DFT results

Pb on the Li site (Pb_Li) in F3LiMn (space group R-3) (site fraction 1/8) was studied in PBEsol+U, where its net spin moment of the cell equals 1 μB and its largest spin moment on one atom equals 4.657 μB.